DFT results

lone W adatom on the Ge-alloyed Cu(100) surface, with Ge in 25% of top-layer sites | r²SCAN+rVV10 (remark: the adatom is metastable, as it's lower once it enters or rearranges the surface; functionals disagree on its spin; the added element's arrangement is assumed) | energy change on exchange with a surface atom: -2.202 eV
isolated Ta adatom on Al(111) under 1.5% biaxial tensile strain | r²SCAN+rVV10 (remark: the adatom is metastable, as it's lower once it enters or rearranges the surface) | energy change on exchange with a surface atom: -3.244 eV